DFT results

Crystal & Symmetry & Functional & Energy of formation [eV per atom] \\
\hline
Al$_{2}$NiTa$_{5}$ & I4/mcm & r²SCAN & -0.23 \\